Computed values

Formula  Symmetry  Case  Theory  Remark  Result  measured
Zn2Te3O8  C2/c  (001) surface, 5.8 Å film  SCAN  -  ionization potential 6.12 eV  -
(112̄0) Al₅As₄P surface  R3m  8.0 Å thick layer  DFT (PBE)  -  conduction band minimum below the vacuum level 4.23 eV  -
AlAs₂Ga  Cm  Ge on the Ga site (site 3 of 3), 1 out of 9  DFT (PBEsol)  doubtful  energy of substitution 1.18 eV  -
Al₅GaN₆  -  (101̄0)-oriented film, thickness ≈ 9 Å, indexed as {11-20} in the underlying hexagonal cell, In substituted for the outermost Al  HSE06@PBE  -  theoretical direct band gap 2.166 eV  -
Au₂Br₃Cl₃Cs₂  Fmm2  -  PET-OMAD-S (machine-learned potential)  without LO-TO splitting  ω_max(Γ) 319 cm-1  -
NbWTe4  Pmn21  sheet, 2 layers  DFT (PBE)  -  workfunction 4.63 eV  -
Cd₂ClP₃  C2/c  -  DFT (PBEsol)  doubtful: differences from other cells or methods may come from unequal k-meshes, smearings or other settings  average high-frequency dielectric constant 8.886; long-wavelength index of refraction (isotropic average) 2.981  -
molybdic oxide  Pm3̄m  -  RPBE  -  highest phonon frequency at q = 0 for the cell used in the calculation 933.9 cm-1  -
CaCdCl₆Rb₂  P4/mmm  -  RPBE  doubtful: it includes the strain energy of another functional's geometry  formation energy referenced to the Pm3̄m phases of RbCaCl₃ and RbCdCl₃ 1.360 meV/atom  -
nickel thiogallate  -  Sn on the Ga site in a sheet, 1 out of 8  DFT (PBE)  not the ground state  workfunction 4.32 eV  -
(100) O₄SiSn surface  P4̄2₁m  8.9 Å thick layer  HSE03  -  conduction band minimum below the vacuum level 5.34 eV  -
(010) GeSc₂SeTe₃ surface  Imm2  8.8 Å thick layer  rVV10  doubtful: it includes the strain energy of another functional's geometry  surface formation energy 0.47 J/m2  -
(0001) MoPb₂ surface  P6₂22  10.1 Å thick layer  DFT (PBEsol)  -  workfunction 4.18 eV  -
LuO₈Ta₂Y  P2  -  r2SCAN meta-GGA  doubtful: it includes the strain energy of another functional's geometry  formation energy from the elements -3.61 eV atom⁻¹  -
AlBN₂  P3m1  neutral N vacancy defect (next to 1 Al and 3 B), biaxially strained by -1% in the (0001) plane, cell of 36 atoms  r2SCAN meta-GGA  doubtful  total magnetization of the cell 1 μB  -
Zr4TiCN4  Immm  -  PET-OMAD-S (machine-learned potential)  -  formation energy from the elements -1.76 eV atom⁻¹  -
(112̄0) Al₂InP₃ surface  P3m1  4.0 Å thick layer  PBE+D3  -  conduction band minimum below the vacuum level 3.89 eV  -
Al₄AsP₃  Amm2  neutral P vacancy defect (site 2 of 2), 32 atoms per supercell  r2SCAN+D4  -  total magnetization of the cell 1 μB; max. atomic spin moment ms 0.079 μB  -
La3VO6  P-62m  -  r2SCAN meta-GGA  -  max. atomic spin moment ms 1.761 μB  -
Mg₅O₆Zn  C2/m  -  r2SCAN0  -  theoretical largest energy gap near the Fermi level 6.500 eV; theoretical gap between the highest occupied and lowest unoccupied levels 6.500 eV  -
(100) Co₂HfSi₂ surface  I4/mmm  3.7 Å thick layer  DFT (PBEsol)  -  mean nearest-neighbour (NN) spacing 2.303 Å; slab thickness between the outermost nuclei 2.495 Å; shortest nearest-neighbor distance 2.207 Å  -
(010) CN₂Zr₃ surface  Immm  6.9 Å thick layer  PET-OMat-S (machine-learned potential)  -  surface formation energy 1.28 J/m2  -
MgO₂Sn  Aem2  two-dimensional structure, 1-layer  DFT-LDA  -  theoretical band-gap energy 1.97 eV  -
(112̄0) SeTe₄Zn₅ surface  R3m  8.5 Å thick layer  DFT (PBEsol)  -  surface formation energy 0.31 J/m2  -
(100) orthorhombic zinc silicon nitride surface  -  5.2 Å thick layer  HSE06@PBE  -  theoretical direct band gap 3.791 eV  -
Cd2Hg3Se2Te3  Cm  -  DFT (PBE)  -  bulk elastic modulus 37 GPa  -
(100) Al₂As₃Ga surface  I4̄m2  6.0 Å thick layer  HSE06 hybrid DFT  -  ionization potential 5.68 eV  -
(110) cadmium(II) oxide surface  F4̄3m  9.0 Å thick layer  DFT (PBE)  doubtful: it includes the strain energy of another functional's geometry  surface formation energy 0.74 J/m2  CdO (Fm-3m): mean surface energy = 0.5 J/m² (rough surface enthalpy from heat of dissolution of powder, heat of solution calorimetry)
dichromium tritelluride  R3̄  -  DFT (PBEsol)  -  near-Fermi-level density of states (DOS, window half-width ≈ 0.2 eV) 0.342 states/eV per atom; spin polarization near EF 70.73 %; VRH shear modulus G 31.67 GPa; Young's modulus (Voigt–Reuss–Hill average) 78.37 GPa; elastic constant C11 92.07 GPa; elastic constant C12 31.35 GPa  -
Sr2TiRuO6  P4/mmm  -  DFT (PBEsol)  -  net magnetization 0.01 Bohr magnetons per atom  -
(100) hafnium titanate surface  I4̄m2  5.8 Å thick layer  HSEsol  -  theoretical band-gap energy 4.19 eV  HfTiO4 (orthorhombic, Pbcn): optical gap = 3.42 eV (film, as deposited, indirect allowed transition, XPS Hf:Ti 0.48:0.52, optical absorption)
Sn3Si2GeO12  P1  -  DFT (PBE)  -  density 3.889 g/cc; mean nearest-neighbour (NN) spacing 1.754 Å; length of lattice vector a 5.172 Å; b lattice parameter 5.916 Å; unit-cell parameter c 9.450 Å; average distance from Si to its 4 nearest neighbors 1.644 Å  -